DFT results

| formula | space group | system | theory | computed energy gap [eV] | expt. |
|---|---|---|---|---|---|
| magnesium metasilicate ilmenite | - | +2.25% [11-20]/[0001] shear strain | WC | 6.15 | unstrained MgSiO3 (enstatite, Pbca): band gap = 8.8 eV (300 K, normal-incidence specular reflectance) |
| AlAsHNa | P63mc, #186 | uniaxial strain ε = +1% along [11-20] | GW (G₀W₀@r2SCAN) | 3.12 | - |
| AgCuSe6Sr2Y2 | Amm2, #38 | - | hybrid DFT (HSE06) | 2.07 | - |
| Ag3C3N3TeS2 | Cm | - | hybrid DFT (HSE06) | 3.17 | - |
| Au2BaSn | R-3m, #166 | - | r2SCAN+SOC | 0.00 | - |
| InMgN2V4 | P-6m2, #187 | - | hybrid DFT (HSE06) | 0.00 | - |
| BaCdF4 | Cmcm, #63 | - | RS-DDH | 8.24 | - |
| GaPt3Ti2 | P4/mmm, #123 | - | rVV10 | 0.00 | - |